H-covered Si(001)-2×1, reaction Ge2H6(g) + H* → GeH3* + GeH4(g) (exchange with a surface group; the molecule's Ge atom gives one of its own H atoms to the leaving group, and takes the surface's) at a surface Si atom, 2.36 nm² cell
functional: transition-state theory on r2SCAN+rVV10
remark: not checked against measurements; a lower path may exist
log10 r (r in s⁻¹ per free site), from the gas phase at 1 Torr and 400 °C: -8.4
log10 r (r in s⁻¹ per free site), from the gas phase at 1 Torr and 600 °C: -5.8
log10 r (r in s⁻¹ per free site), from the gas phase at 1 Torr and 800 °C: -4.1
log10 r (r in s⁻¹ per free site), from the gas phase at 1 Torr and 1000 °C: -2.9
log10 k_ads→TS (k in s⁻¹) at 400 °C: 0.4
log10 k_ads→TS (k in s⁻¹) at 600 °C: 3.4

OH-covered amorphous SiO2 (4.1 nm⁻²), etch step (*O)2SiF2 + H2O(g) → (*O)SiF2(OH) + *OH (H2O breaking the Si-O back bond), 1.45 nm² cell, Si site starting with 1.58 and 1.58 Å bonds to F and 1.59 and 1.61 Å bonds to O
functional: transition-state theory on HSE06-D3(BJ)//r2SCAN+rVV10
remark: r2SCAN+rVV10 missed its lab check on barriers; one patch of a glass that a learned potential made; one site of one small amorphous model; the reference surface relaxed to a lower form; the surface is metastable, as it has a lower form
log10 r (r in s⁻¹ per free site) from the gas phase at 1 Torr, 25 °C: -7.9
log10 r (r in s⁻¹ per free site) from the gas phase at 1 Torr, 250 °C: -3.7
log10 r (r in s⁻¹ per free site) from the gas phase at 1 Torr, 600 °C: -1.4
log10 k_ads→TS (s⁻¹) at 25 °C, adsorbed state as reactant: -1.8
log10 k_ads→TS (s⁻¹) at 250 °C, adsorbed state as reactant: 4.4
log10 k_ads→TS (s⁻¹) at 600 °C, adsorbed state as reactant: 7.7

otherwise H-passivated 4H-SiC(000-1) surface with bilayer-high steps, reaction SiCl3CH3(g) → SiCl2CH3* + Cl* (dissociative adsorption; SiCl2CH3 goes to the C atom and Cl to the Si atom) at an atom of a step's edge and the lower terrace's nearest (bare Si and bare C), 2.62 nm² surface cell
functional: transition-state theory on rev-vdW-DF2//r2SCAN+rVV10
remark: r2SCAN+rVV10 missed its lab check on barriers
log10 r (r in s⁻¹ per free site), from the gas phase at 1 Torr and 1100 °C: 0.6
log10 r (r in s⁻¹ per free site), from the gas phase at 1 Torr and 1350 °C: 0.7
log10 r (r in s⁻¹ per free site), from the gas phase at 1 Torr and 1600 °C: 0.7
log10 k_ads→TS (k in s⁻¹) at 1100 °C: 9.5
log10 k_ads→TS (k in s⁻¹) at 1350 °C: 9.7
log10 k_ads→TS (k in s⁻¹) at 1600 °C: 10.0

β-Si3N4(0001) with 6.0 × 10¹⁴ NH2/cm² and 6.0 × 10¹⁴ NH/cm², etch step (*N)2GeF2 + H2O(g) → (*N)GeF2(OH) + *NH (H2O breaking the Ge-N back bond; once the site has reacted with 1 HF; Ge in place of the reacting Si atom; the site also has a dative bond to *NH2), 1.50 nm² surface cell
functional: transition-state theory on r2SCAN+rVV10
remark: this method missed its lab check on barriers; a higher saddle may lie on the way
log₁₀ of the barrier-crossing rate (s⁻¹ per free site) from the gas phase at 25 °C and 1 Torr: -6.6
log₁₀ of the barrier-crossing rate (s⁻¹ per free site) from the gas phase at 250 °C and 1 Torr: -3.2
log₁₀ of the barrier-crossing rate (s⁻¹ per free site) from the gas phase at 600 °C and 1 Torr: -1.2
log10 of the elementary-step rate constant in s⁻¹ from the adsorbed state at T = 25 °C: -6.0
log10 of the elementary-step rate constant in s⁻¹ from the adsorbed state at T = 250 °C: 1.9
log10 of the elementary-step rate constant in s⁻¹ from the adsorbed state at T = 600 °C: 6.0

H-covered Ge(110), reaction SiCl2(g) + H* → SiHCl2* (insertion in a surface bond) at a surface Ge atom, 1.36 nm² cell
functional: transition-state theory on r2SCAN+rVV10
remark: not checked against measurements
log10 r (r in s⁻¹ per free site), from the gas phase at 1 Torr and 300 °C: 0.7
log10 r (r in s⁻¹ per free site), from the gas phase at 1 Torr and 400 °C: 0.8
log10 r (r in s⁻¹ per free site), from the gas phase at 1 Torr and 500 °C: 1.0
log10 k_ads→TS (k in s⁻¹) at 300 °C: 6.8
log10 k_ads→TS (k in s⁻¹) at 400 °C: 7.6
log10 k_ads→TS (k in s⁻¹) at 500 °C: 8.3

Si(001)-(2×1):H surface with SB steps of the rebonded type, bare only at the reaction site, reaction Si2H6(g) → SiH3* + SiH3* (dissociative adsorption) at two neighbouring rebonded atoms at a step's foot (bare Ge and bare Ge), 4.73 nm² surface cell
functional: transition-state theory on HSE06-D3(BJ)//r2SCAN+rVV10
remark: r2SCAN+rVV10 missed its lab check on barriers
log10 r (r in s⁻¹ per free site), from the gas phase at 1 Torr and 400 °C: 3.6
log10 r (r in s⁻¹ per free site), from the gas phase at 1 Torr and 600 °C: 3.2
log10 r (r in s⁻¹ per free site), from the gas phase at 1 Torr and 800 °C: 3.1
log10 r (r in s⁻¹ per free site), from the gas phase at 1 Torr and 1000 °C: 3.0
log10 k_ads→TS (k in s⁻¹) at 400 °C: 9.4
log10 k_ads→TS (k in s⁻¹) at 600 °C: 10.0